Compound; Symmetry; System; Theory; Substitution energy E_sub [eV]
Ba2Mg4InGa3; P-4m2; Zn-on-Mg substitution (Zn_Mg) (site 2 of 3), 1 in 16; r2SCAN+SOC; 0.09